DFT results

| Crystal | Case | Theory | Remark | Infrared intensity (per cell, field normal to the surface) [km/mol] |
|---|---|---|---|---|
| amorphous SiO2 with 4.1 OH/nm² | band of the Si-O stretch of OH bonded to Si (the lower in wavenumber of 2 such; one mode per cell) at the reacting site after the step O-H* + O-Hf(OH)3* → (O)2Hf(OH)2* + H2O (earlier: HfCl4 binds at O-H and loses Cl as HCl, then H2O replaces the grafted group's Cl with OH, releasing HCl (three times)), 1.5 nm² per periodic cell | r²SCAN+rVV10 | not checked against measurements; one small patch, and a learned potential made the glass; the product may have lower forms | 34 |